At the r2SCAN level, VTiS₃ (#11) shows an elastic stiffness C11 of 111 GPa, an elastic stiffness C12 of 32.0 GPa, an elastic stiffness C13 of 41.3 GPa, an elastic stiffness C22 of 155 GPa, an elastic stiffness C23 of 40.4 GPa and an elastic stiffness C33 of 129 GPa.